r²SCAN on HSE06 geometries gives a substitutional carbon impurity at the oxygen site in cubic In2O3 (charge +3, spin 1/2, about C1 symmetry, nucleus: In with 5 O at 2.11 to 2.18 Å, 3.32 Å from the atom with the most spin) (remark: this charge is never the stable one; the isotropic part lacks core polarization) an indium-115 isotropic HFC constant of 894 MHz and an axial component of the ¹¹⁵In hyperfine tensor, (A∥ − a_iso)/2 of 32.3 MHz.